| Formula | Case | Functional | Remark | Result |
|---|---|---|---|---|
| bare Cu(111) | reaction [C6H6N]* + RuCpEt(CO)2 → Et* + [C6H6N]Ru(C5H5)(CO)2 (RuCpEt(CO)2 = dicarbonyl(cyclopentadienyl)(ethyl)ruthenium) at a full inhibitor layer of aniline (bound by aniline → C6H6N* + ½ H2; 5.4 per nm²), 1.48 nm² cell, gas at 10 Pa | transition-state theory on rev-vdW-DF2//r²SCAN+rVV10 | not checked against measurements; a surface atom is drawn up, over an unknown barrier; an inhibitor lifts off the surface, over an unknown barrier; from a constrained structure, not a true saddle; with estimated vibrations | log10 of the surface reaction rate constant relative to the adsorbed state, k in s⁻¹, T = 250 °C -18.7 |
| bare TaN(100), cubic phase, distorted | reaction Hf(OiPr)4 → C12H27HfO4* + H* (by C-H scission, on the surface's metal atoms; Hf(OiPr)4 = tetraisopropoxohafnium), cell footprint 1.54 nm² | optB88-vdW//r²SCAN+rVV10 | not checked against measurements; a structure isn't fully relaxed; its electronic state is in doubt; the ideal slab's distortion is peculiar to this cell | ΔEr for forming the adsorbed products from the non-interacting reactants -5.03 eV |
| bare Ru(0001) | reaction [C5H14NSi]* + TiBr4 → Br* + [C5H14NSi]TiBr3* at a full inhibitor layer of (dimethylamino)trimethylsilane (bound by SiMe3(NMe2) → SiC5H14N* + ½ H2; 1.9 per nm²), 1.57 nm² cell, gas at 10 Pa | transition-state theory on r²SCAN+rVV10 | not checked against measurements; from a constrained structure, not a true saddle; the adsorbed precursor is ionized, so this holds only at about one per cell; the rate leaves out the wait in a deeper state, so may be far too fast; the top may be a constrained point on the way into the layer; with estimated vibrations | lg(A/s⁻¹) for the forward reaction of the adsorbed reactant, T = 400 °C 12.8; log10 of the surface reaction rate constant relative to the adsorbed state, k in s⁻¹, T = 400 °C 12.1 |
| amorphous HfO2 with 6.7 OH per nm² | reaction [C6H5N]H* + Y(MeCp)3 → [C6H5N]Y(MeCp)2* + MeCpH (Y(MeCp)3 = tris(methylcyclopentadienyl)yttrium) at a full inhibitor layer of aniline (bound by aniline + OH* → C6H6N* + H2O; 4.2 per nm²), less one molecule per cell,, 1.19 nm² cell | r²SCAN+rVV10 | not checked against measurements; an unconfirmed saddle; one patch of a glass that a learned potential made | transition-state level, with the zero of energy at the separated reactants 1.36 eV; reaction barrier from the adsorbed state 2.35 eV |
| β-Si3N4(0001) with 6.0 OH and 6.0 NH per nm², carrying the product of Mo(cht)(CO)3 → Mo(cht)(CO)2* + CO | reaction Mo(cht)(CO)2* + H2 → Mo(cht)(CO)(H2)* + CO, cell footprint 1.50 nm² | r²SCAN+rVV10 | not checked against measurements; the precursor's own reaction is doubtful; the slab has a lower form | ΔEr for forming the adsorbed products from the non-interacting reactants 1.38 eV; ΔEr for non-interacting reactants going to non-interacting products 1.48 eV; ΔE_des (gaseous product) 0.11 eV |
| hydrogen-passivated Si0.5Ge0.5(100)-(2×1) surface with a single H on every dimer atom | reaction MoO2Cl2 → MoO2Cl2* (in which the surface's Ge-Si bond parts), supercell area 1.22 nm², p_gas = 10 Pa | transition-state theory on r²SCAN+rVV10 | this method missed its lab check on sticking probabilities; a spin crossing wasn't calculated; a structure isn't fully relaxed; one random arrangement of the alloy; the product can fall back, so it assumes a further step that takes 1 s; with estimated vibrations | lg(r_net / s⁻¹) per site, competing pathways excluded, T = 150 °C -6.8; lg(r_net / s⁻¹) per site, competing pathways excluded, T = 250 °C -5.6; lg(r_net / s⁻¹) per site, competing pathways excluded, T = 350 °C -5.1; lg(r_net / s⁻¹) per site, competing pathways excluded, T = 450 °C -6.0 |
| disordered RuO2 layer on Ru(0001), with 3.8 OH per nm² (a model of ruthenium's native oxide) | reaction Ru(chd)(CO)3 → Ru(chd)(CO)2* + CO (Ru(chd)(CO)3 = tricarbonyl(1,3-cyclohexadiene)ruthenium), 1.57 nm² cell, gas at 10 Pa | transition-state theory on rev-vdW-DF2//r²SCAN+rVV10 | this method missed its lab check on sticking probabilities; a lower, reacted state exists; a structure isn't fully relaxed; its electronic state is in doubt; one patch of a glass that a learned potential made; other bonds change too; with estimated vibrations | lg(r_net / s⁻¹) per site, competing pathways excluded, T = 150 °C -3.8; lg(r_net / s⁻¹) per site, competing pathways excluded, T = 250 °C -3.4; lg(r_net / s⁻¹) per site, competing pathways excluded, T = 350 °C -3.2; lg(r_net / s⁻¹) per site, competing pathways excluded, T = 450 °C -3.0 |
| bare Cu(111) versus amorphous Al2O3 with 7.2 OH per nm² | initial uptake of dimethylbis(methylcyclopentadienyl)hafnium with no inhibitor, precursor at 10 Pa | transition-state theory on rev-vdW-DF2//r²SCAN+rVV10 (no better than guessing on published processes) | this method missed its lab check on sticking probabilities; first steps on ideal surfaces, not a film's selectivity; one patch of a glass that a learned potential made; the limits are for a further step that takes 1 s or no time; the slab has a lower form; this approach missed its lab check on selectivity; uptake on Cu(111) may be too high | lower bound on the orders of magnitude by which uptake is faster on Cu(111) than on Al2O3 at 150 °C -9.4; lower bound on the orders of magnitude by which uptake is faster on Cu(111) than on Al2O3 at 250 °C -7.3; lower bound on the orders of magnitude by which uptake is faster on Cu(111) than on Al2O3 at 350 °C -5.7; orders of magnitude by which uptake on Cu(111) is faster than on Al2O3 at 150 °C, upper limit -6.2; orders of magnitude by which uptake on Cu(111) is faster than on Al2O3 at 250 °C, upper limit -5.2; orders of magnitude by which uptake on Cu(111) is faster than on Al2O3 at 350 °C, upper limit -4.2 |
| bare β-Mo2N(001) | reaction Hf(NMe2)4 → Hf(NMe2)3* + NMe2* (Hf(NMe2)4 = tetrakis(dimethylamido)hafnium), cell footprint 1.44 nm² | RPBE//r²SCAN+rVV10 | r2SCAN+rVV10 missed its lab check on barriers; its electronic state is in doubt; r2SCAN+rVV10's magnetism here may be an artefact; the saddle may be that of another motion; the slab has a lower form | reaction barrier from the adsorbed state 0.72 eV; transition-state level, with the zero of energy at the separated reactants 0.71 eV |
| amorphous SiO2 with 4.1 OH/nm² | bis(ethylcyclopentadienyl)ruthenium adsorbed on a full inhibitor layer of phenol (bound by phenol + OH* → C6H5O* + H2O; 4.1 per nm²), less one molecule per cell,, cell footprint 1.45 nm² | transition-state theory on HSE06-D3(BJ)//r²SCAN+rVV10 | not checked against measurements; one patch of a glass that a learned potential made; the slab has a lower form; with estimated vibrations | kB T² d ln k_des/dT for molecular desorption at 250 °C 0.82 eV; common logarithm of k_des in s⁻¹ for the molecularly adsorbed species leaving intact at 150 °C 8.4; common logarithm of k_des in s⁻¹ for the molecularly adsorbed species leaving intact at 250 °C 10.3; common logarithm of k_des in s⁻¹ for the molecularly adsorbed species leaving intact at 350 °C 11.6 |
| clean W(110) surface | reaction Hf(NMe2)4 → Hf(NMe2)3* + NMe2* (Hf(NMe2)4 = tetrakis(dimethylamido)hafnium) at a full inhibitor layer of phenylphosphonic acid (bound by PhPO3H2 → PC6H6O3* + ½ H2; 2.0 per nm²), cell footprint 1.48 nm² | rev-vdW-DF2//r²SCAN+rVV10 | not checked against measurements; from a constrained structure, not a true saddle | transition-state level, with the zero of energy at the separated reactants 1.55 eV; reaction barrier from the adsorbed state 2.38 eV; ΔE‡ shift of the TS level by the inhibitor (inhibited − uninhibited, best site on each) 4.55 eV |
| amorphous MoO3 with 4.1 OH per nm² (a model of molybdenum's native oxide), carrying the product of Mo(MeCp)(CO)2(NO) → Mo(MeCp)(CO)(NO)* + CO | reaction Mo(MeCp)(CO)(NO)* + H2 → MoH(MeCp)(CO)(NO)* + H* (with that H on an atom that held the fragment, with further changes of bonds), supercell area 1.46 nm², p_gas = 10 Pa | transition-state theory on rev-vdW-DF2//r²SCAN+rVV10 | not checked against measurements; a spin crossing wasn't calculated; one patch of a glass that a learned potential made; the precursor's own reaction is doubtful | Arrhenius activation energy of the surface reaction starting from the adsorbed state at 250 °C 1.00 eV; log10 of the surface reaction rate constant relative to the adsorbed state, k in s⁻¹, T = 250 °C 1.4; log10 of the forward turnover frequency in s⁻¹ at 250 °C, neglecting the reverse reaction -6.7 |